First-principles data

Ag1 Al1 Ga2 La1 in Imm2 by r2SCAN meta-GGA => atomic volume 20.7 Å³/atom
K3 O9 Sb1 Ta2 in P3̄m1 by DFT (PBEsol) => wavenumber of the lowest-lying optical phonon at the Brillouin zone centre (negative if imaginary) 153.7 1/cm, relative permittivity εr (electronic contribution, averaged over directions) 4.844, isotropically averaged refractive index n(λ → ∞) 2.201, ne − no -0.015
Hf1 O6 Sc2 Zn1 in R3̄ by DD-PBE0+SOC => computed smallest direct gap 6.876 eV
LiNbO3-type ZnTiO₃ in R3c, biaxial ε∥ = -3%, (0001) plane by DFT (PBEsol) (remark: without LO-TO splitting) => highest Γ-point phonon frequency 800 1/cm
Ag1 Cu1 Ge1 S2 Te1 in P1 by HSE06 hybrid DFT => computed E_gap 1.18 eV
Al1 Ga1 In2 O6 in P6̄m2, under 20 GPa pressure by r2SCAN meta-GGA => computed E_gap 3.13 eV
MoAlOCl4 in C2/m by PBEsol+DMFT => max. long-lived d moment (PM state) 0.592 μ_B, max. instantaneous d moment 1.756 μ_B, quasiparticle mass enhancement 1/Z 1.623
Ga2BAlN3As in Pm by r2SCAN meta-GGA => D_calc 5.149 g/cm^3, mean nearest-neighbour distance 1.818 angstrom, a 5.248 angstrom, b lattice parameter 3.234 angstrom, unit-cell parameter c 5.592 angstrom, cell angle beta (conventional cell) 91.32 °
Al1 H1 K1 Sb1 in R3m, biaxial ε∥ = +2%, (0001) plane by PBEsol+D4 => wavenumber of the lowest-lying optical phonon at the Brillouin zone centre (negative if imaginary) 85.19 1/cm, relative permittivity εr (electronic contribution, averaged over directions) 7.134, isotropically averaged refractive index n(λ → ∞) 2.671, ne − no -0.719
ordered Hg₀.₂Zn₀.₈S in I4̄ by DFT-LDA => reciprocal of the direction-averaged inverse hole effective mass 0.290 mₑ
C1 Hf1 S1 Ta1 in P6̄m2 by r2SCAN meta-GGA => ab-plane electron-phonon resistivity at 300 K 25.90 μΩ-cm, 300 K lattice-scattering resistivity along c 68.48 μΩ-cm, electron-phonon interaction constant lambda 0.690, average distance an electron travels between collisions at 300 K 4.196 nm
Cs1 Se4 Tl1 Y2 in P6̄m2 by r2SCAN meta-GGA => wavenumber of the lowest-lying optical phonon at the Brillouin zone centre (negative if imaginary) 35.52 1/cm
In3Ga5P2As6 in R3m by r²SCANh+SOC => computed smallest direct gap 0.696 eV
O3 S1 in P2₁/c, biaxial ε∥ = +3%, (010) plane by PBEsol+D3(BJ) => computed smallest direct gap 5.528 eV
Cl1 H1 Na2 O1 in P2₁/m by SevenNet-0 (machine-learned potential) => G_VRH 7.64 GPa, VRH-averaged elastic modulus E 20.70 GPa, highest Γ-point phonon frequency of the simulation cell 3654 1/cm, ν_VRH 0.354, longitudinal sound speed in the polycrystalline material 4.054 km s⁻¹, isotropic aggregate VS 1.926 km s⁻¹
orthorhombic PdSi, ε_[001] = -2.4%, uniaxial by HSE06 hybrid DFT => wavenumber of the lowest-lying optical phonon at the Brillouin zone centre (negative if imaginary) 91.22 1/cm
Mo1 Nb2 Ti1 in F4̄3m by PET-OMat-S (machine-learned potential) => atomic volume 17.1 Å³/atom
K2AsBr5 in C2, on the lattice of K2SbBr5 by DFT (PBEsol) => relative permittivity εr (electronic contribution, averaged over directions) 3.034, isotropically averaged refractive index n(λ → ∞) 1.742
Al1 La1 Si2 in P3̄m1 by r2SCAN meta-GGA (remark: doubtful) => wavenumber of the lowest-lying optical phonon at the Brillouin zone centre (negative if imaginary) 82.23 1/cm
Al2 Cu2 S2 Se1 Te1 in Cm by HSE06 hybrid DFT => wavenumber of the lowest-lying optical phonon at the Brillouin zone centre (negative if imaginary) 53.04 1/cm
Cd4Sn2SeTe5 in P3m1 by MACE-MPA-0 (machine-learned potential) => atomic volume 29.3 Å³/atom
PbTiF6 in Fm-3m, +3% uniaxial strain along [001] by DFT (PBEsol) (remark: doubtful) => ne − no -0.005
ordered LiCl₀.₅I₀.₅ in I4̄2d, biaxial ε∥ = +3%, (001) plane by DFT (PBEsol) => static εr 5.3
Ba3 Se2 Te1 in P3̄m1 by r2SCAN meta-GGA => formation energy from the elements -2.29 eV/atom
H1 Sc1 Se1 in P6̄m2 by DFT (PBEsol) => bulk modulus K 102 GPa
CsRb3AuI2Cl in Pm by DFT (PBEsol) => formation energy from the elements -1.33 eV/atom
Ba1 Rb1 Sb1 in P6₃/mmc by PBEsol+SOC => computed smallest direct gap 0.412 eV
SnSiC in P-3m1, +3% uniaxial strain along [1-100] by r2SCAN meta-GGA => wavenumber of the lowest-lying optical phonon at the Brillouin zone centre (negative if imaginary) 77.08 1/cm
Ag1 Mg1 Pt1 Zr1 in F4̄3m by r2SCAN meta-GGA => atomic volume 18.0 Å³/atom
AgSbTe in C2/m by DFT (PBEsol) => atomic volume 26.7 Å³/atom
Al1 H1 Rb1 Sb1 in P3m1 by HSE06 hybrid DFT => atomic volume 27.0 Å³/atom
ordered In₀.₅Al₀.₅P in P4̄m2, under 2 GPa pressure by HSE06 hybrid DFT => ΔV/V -2.360 %